## CH₃OH on CO/Ru(101̄5) at a precoverage of 8.9 CO/nm², 1.35 nm² surface supercell
optB88-vdW//rev-vdW-DF2 results
remark: the same calculation in rev-vdW-DF2 missed its lab check on clean surfaces; the search may have missed a lower arrangement of the layer
adsorption energy (negative if bound): -0.95 eV
change in adsorption energy from the clean surface (positive if weaker): 0.09 eV

## MoF₅ on O-precovered Mo(110) (10.7 O/nm²), 1.12 nm² surface supercell
rev-vdW-DF2 results
remark: this method missed its lab check on clean surfaces; the layer rearranges into a higher form than its reference, and a lower one may exist; an adsorbed state may be short-lived; it may split as it lands; the layer has a lower arrangement that the search missed
adsorption energy (negative if bound): -1.83 eV
change in adsorption energy from the clean surface (positive if weaker): 2.17 eV